Computed values

* α-quartz SiO2, -0.5% (0001) biaxial strain: HSE06@PBE calculated bandgap energy 7.56 eV [lab value: unstrained SiO2 (quartz, P3121): band gap 9.0 eV (approximate)]
* Ni3In2Sb2 (C2/m), +3% biaxial strain in the (001) plane, other dimensions held: PET-OMat-S (machine-learned potential) energy relative to the unstrained structure 18.80 meV atom⁻¹, mean biaxial stress (tension positive) 5.024 GPa